TASK gives Ga₂Ti₂Y₂B (space group C2/m) an average DOS within approximately ±0.4 eV of the Fermi level of 0.643 states/eV per atom.

HISS predicts that a boron dopant on a carbon site (B_C) (next to 3 Ta and 3 Ti) in Ti₂TaC₃ (space group P-3m1) (1/12 substitution) has an average DOS within approximately ±0.4 eV of the Fermi level of 0.164 states/eV per atom.

DFT-PBEsol predicts that PdHo₂BaO₅ (space group P4/mbm) has a highest spin moment of any atom of 3.822 μ_B.

r2SCAN+D3(BJ) predicts that a ruthenium dopant on a tin site (Ru_Sn) in alpha-PbO2-type SnO₂ (space group Pbcn) (1/8 substitution) has a total magnetization of the cell of 2 μ_B.

HSE12s gives a molybdenum dopant on an yttrium site (Mo_Y) in V₂Y₂O₇ (space group Fd-3m) (1/8 substitution) a total magnetization of the cell of 11 μ_B and a highest spin moment of any atom of 1.593 μ_B.

MS0 gives neutral interstitial nitrogen (Nᵢ) in InAu₆Mg (space group P-6m2) (24-site supercell) an average DOS within approximately ±0.4 eV of the Fermi level of 0.279 states/eV per atom.

DFT-HSE06 predicts that Au₇GaCa₆ (space group R3) (near configuration) has an average DOS within approximately ±0.4 eV of the Fermi level of 0.377 states/eV per atom.

DFT-r2SCAN predicts that the Zn₂Mg(001) surface (space group C2/c) (film 9.6 angstroms in thickness) has a work function of 3.8 eV.

PBEsol+DMFT predicts that Al₃Ag₄Co (space group R3m) has a largest lasting magnetic moment of any d shell in the paramagnetic regime of 0.367 μ_B and a max. instantaneous d moment of 1.382 μ_B.

rev-vdW-DF2 gives Ag₃CuN₄C₄O₄ (space group P-1) a CBM effective mass of 0.74 m_e.

DFT-r2SCAN predicts that a selenium dopant on a tellurium site (Se_Te) (4-fold site) in Hf₃PTe₃ (space group P2₁/m) (1/12 substitution) has an energy of substitution of -0.8 eV.

DFT-PBEsol gives the Zn₂RhTi₃(110) surface (space group P4mm) (film 4.4 angstroms in thickness) a computed VBM–CBM gap of 0.0 eV.